Crystal  Case  Method  Result
the gas-phase oxidative addition Pt(CH3)2(CO)2 + Si2H6 → Pt(SiH3)2(CH3)2(CO)2  -  ωB97X-D3(BJ)  entropy of activation at 298 K with respect to the free reactants (singlet channel, 1 bar standard state) -180.7 J/(mol K); ZPVE term in the enthalpy barrier for the singlet channel with respect to infinitely separated reactants 8.4 kJ/mol
gas-phase reaction between ZrCl4 and GeH3 yielding ZrCl3 and GeH3Cl by abstraction  -  ωB97X-D3(BJ)  activation entropy ΔS‡ at 298 K and 1 bar for the doublet pathway from isolated reactants -137.4 J/(mol K); zero-point vibrational energy contribution to the enthalpy of activation from separated reactants along the doublet path 8.2 kJ/mol
the gas-phase reaction MoCp2 + Si(OOH)(OSiH3)3 → MoH(OOSi(OSiH3)3)Cp2  second reactant: a molecular model of a hydroperoxide; surface modeled: silica  ωB97X-D3(BJ)  ΔS‡(298 K, 1 bar) from separated reactants on the triplet surface -216.2 J/(mol K); zero-point vibrational energy (ZPVE) contribution to the enthalpy of activation from the isolated reactants on the triplet surface -3.8 kJ/mol
RhCl(PF3) + H2S → RhH(SH)Cl(PF3) (gas phase, oxidative addition)  -  ωB97X-D3(BJ)  ΔS‡(298 K, 1 bar) from separated reactants on the triplet surface -134.3 J/(mol K); zero-point vibrational energy (ZPVE) contribution to the enthalpy of activation from the isolated reactants on the triplet surface -1.4 kJ/mol
WF5I + HI → WF4I2 + HF (gas-phase protonolysis)  -  ωB97X-D3(BJ)  entropy of activation at 298 K with respect to the free reactants (singlet channel, 1 bar standard state) -146.0 J/(mol K); ZPVE term in the enthalpy barrier for the singlet channel with respect to infinitely separated reactants 0.3 kJ/mol
gas-phase protolysis MoO2(acac)2 + H2O2 → MoO2(acac)(OOH) + Hacac  Hacac: acetylacetone (enol), acac: acetylacetonate  ωB97X-D3(BJ)  entropy of activation at 298 K with respect to the free reactants (singlet channel, 1 bar standard state) -170.5 J/(mol K); ZPVE term in the enthalpy barrier for the singlet channel with respect to infinitely separated reactants -4.2 kJ/mol
vapor-phase ligand metathesis of RuOF4 with SiH2Cl2 giving RuH(O)F3 and SiHCl2F  -  ωB97X-D3(BJ)  entropy of activation at 298 K with respect to the free reactants (singlet channel, 1 bar standard state) -168.4 J/(mol K); ZPVE term in the enthalpy barrier for the singlet channel with respect to infinitely separated reactants 4.2 kJ/mol
SiCl2(CH3)2 + HCl → SiCl3CH3 + CH4 (gas-phase protonolysis)  -  ωB97X-D3(BJ)  entropy of activation at 298 K with respect to the free reactants (singlet channel, 1 bar standard state) -144.0 J/(mol K); ZPVE term in the enthalpy barrier for the singlet channel with respect to infinitely separated reactants 4.9 kJ/mol